Calculated properties

compound & symmetry & system & method & result \\
\hline
tetragonal strontium calcium cobalt oxide SrCaCo$_2$O$_4$ & #123 & 2:2 superlattice & BLYP & density of states within about 0.4 eV of the Fermi level 0.707 states/eV per atom; spin polarisation near the Fermi level -76.73 %; largest spin moment on one atom 1.908 μB \\
orthorhombic intermetallic TaWMo$_4$ & #65 & 1:1 superlattice & DFT (PBEsol) & density of states within about 0.4 eV of the Fermi level 0.528 states/eV per atom \\